Simulation summary

SevenNet-0 (machine-learned potential) gives Na4Ta3NbO12 [Im-3m] (remark: doubtful: the cell and its end members may not have kept one structure) an E$_{mix}$ (ref. NaTaO$_{3}$ and NaNbO$_{3}$, both Pm-3m) of 0.714 meV/atom.